Simulation summary

SrIn2TiO6 (R32, #155), on the lattice of SrLa2TiO6 by AM05 -> theoretical energy gap 1.1 eV
tungsten(IV) telluride, two-dimensional crystal by Stillinger-Weber (force field) -> mean 2D Young's modulus 83.74 N/m
InBN2 (R3, #146) by vdW-DF-cx (remark: doubtful) -> density of states within about 0.4 eV of the Fermi energy 0.064 states/eV per atom
Li2Lu (Fd-3m, #227) by PBE+D3(BJ) -> density of states within about 0.2 eV of the Fermi energy 0.820 states/eV per atom